Simulation summary

## La2NiIn [P4/mmm]
r²SCAN results
reflectivity at 450 nm: 53 %
reflectivity at 550 nm: 62 %
reflectivity at 633 nm: 59 %
reflectivity at 650 nm: 58 %

## Sn5Sb4Se [I4/mmm, tetragonal]
r2SCAN+rVV10 results
reflectivity at 450 nm: 78 %
reflectivity at 550 nm: 79 %
reflectivity at 633 nm: 78 %
reflectivity at 650 nm: 78 %